Computed values

crystal; symmetry; functional; result
Sc4PbC2Bi; P-6m2, #187; DFT-r2SCAN; density of states at the Fermi level with spin-orbit coupling 0.44 per eV per atom
Y3AsTe2; P-3m1, #164; r2SCAN+rVV10; density of states at the Fermi level with spin-orbit coupling 0.43 per eV per atom
Ti2Pt8Si; Immm, #71; DFT-r2SCAN; "density of states at the Fermi level with spin-orbit coupling 0.24 per eV per atom; cohesive energy including spin-orbit coupling 5.79 eV/atom"
FeNiPt4; Cmmm; DFT-r2SCAN; "density of states at the Fermi level with spin-orbit coupling 0.58 per eV per atom; cohesive energy including spin-orbit coupling 5.20 eV/atom"
Y6CoSb2; P-62m, #189; r2SCAN+rVV10; density of states at the Fermi level with spin-orbit coupling 0.56 per eV per atom
V3Mo2Au; P4/mmm, #123; DFT-r2SCAN; density of states at the Fermi level with spin-orbit coupling 0.65 per eV per atom
Ba2LaTeO6; C2/m, #12; DFT-r2SCAN; density of states at the Fermi level with spin-orbit coupling 0.26 per eV per atom
Ce3Pt3Bi4; I-43d, #220; r2SCAN+rVV10; density of states at the Fermi level with spin-orbit coupling 1.03 per eV per atom
MnCo2Sn3; Cmmm, #65; DFT-r2SCAN; density of states at the Fermi level with spin-orbit coupling 0.33 per eV per atom
Gd3Au4Al2; C2/m, #12; DFT-r2SCAN; density of states at the Fermi level with spin-orbit coupling 0.53 per eV per atom
Nb2PtN; Cmcm, #63; DFT-r2SCAN; "density of states at the Fermi level with spin-orbit coupling 0.45 per eV per atom; cohesive energy including spin-orbit coupling 6.63 eV/atom"
Y3Mg3IrCuAg; P-6, #174; DFT-r2SCAN; density of states at the Fermi level with spin-orbit coupling 0.84 per eV per atom
Ca3Au4Bi; R-3m, #166; DFT-r2SCAN; density of states at the Fermi level with spin-orbit coupling 0.40 per eV per atom
Hf4RhPd3; Pm, #6; DFT-r2SCAN; density of states at the Fermi level with spin-orbit coupling 0.70 per eV per atom
Hf3Zr; Pmm2, #25; DFT-r2SCAN; "density of states at the Fermi level with spin-orbit coupling 0.66 per eV per atom; cohesive energy including spin-orbit coupling 5.91 eV/atom"
BaAmVO4; I4mm, #107; r2SCAN+U; density of states at the Fermi level with spin-orbit coupling 0.67 per eV per atom
Mg3PtN; Pm-3m, #221; DFT-r2SCAN; "density of states at the Fermi level with spin-orbit coupling 0.32 per eV per atom; cohesive energy including spin-orbit coupling 3.72 eV/atom"
Rh3Pt3Zn2; Pmmm, #47; DFT-r2SCAN; "density of states at the Fermi level with spin-orbit coupling 0.72 per eV per atom; cohesive energy including spin-orbit coupling 4.53 eV/atom"
HfMnAu4; C2/m, #12; DFT-r2SCAN; density of states at the Fermi level with spin-orbit coupling 0.31 per eV per atom
Ba8IrPtAu2; P2/m, #10; DFT-r2SCAN; density of states at the Fermi level with spin-orbit coupling 0.48 per eV per atom
SrLa2YIr; P4/mmm, #123; DFT-r2SCAN; density of states at the Fermi level with spin-orbit coupling 0.96 per eV per atom
Zr2RhPt; Amm2, #38; DFT-r2SCAN; "density of states at the Fermi level with spin-orbit coupling 0.70 per eV per atom; cohesive energy including spin-orbit coupling 6.42 eV/atom"
Li2Ba3NpO6; C2/m, #12; DFT-r2SCAN; density of states at the Fermi level with spin-orbit coupling 0.07 per eV per atom
TiTaMo; Cmcm; DFT-r2SCAN; density of states at the Fermi level with spin-orbit coupling 0.99 per eV per atom
CoIrCuGe; F-43m, #216; DFT-r2SCAN; density of states at the Fermi level with spin-orbit coupling 0.28 per eV per atom
DyNiSb2; P4/nmm, #129; DFT-r2SCAN; density of states at the Fermi level with spin-orbit coupling 0.55 per eV per atom
Ta2Nb7; C2/m, #12; DFT-r2SCAN; "density of states at the Fermi level with spin-orbit coupling 1.35 per eV per atom; cohesive energy including spin-orbit coupling 6.61 eV/atom"
Ca2MgPt4Ge3; P-4m2; DFT-r2SCAN; density of states at the Fermi level with spin-orbit coupling 0.56 per eV per atom
TiRhAu2; P4/nmm, #129; DFT-r2SCAN; density of states at the Fermi level with spin-orbit coupling 0.61 per eV per atom
La5Sb4S; Immm, #71; r2SCAN+rVV10; density of states at the Fermi level with spin-orbit coupling 0.28 per eV per atom
Ra4PBr4; C2/m; r2SCAN+rVV10; density of states at the Fermi level with spin-orbit coupling 0.38 per eV per atom
La2PbSe; I41/amd, #141; r2SCAN+rVV10; density of states at the Fermi level with spin-orbit coupling 0.25 per eV per atom